{"formula": "MgLaPdSi2", "sg": "I-4m2", "xc": "r²SCAN+rVV10", "formation energy per atom [eV atom⁻¹]": -0.80}